DFT results

## Ca5Mg4Y [P4/mmm]
optB88-vdW results
density of states within about 0.2 eV of the Fermi level: 1.171 states/eV per atom

## Mo1 Ta3 [#71], (010) surface, 9.2-Å-thick slab
HSE06 results
work function: 4.86 eV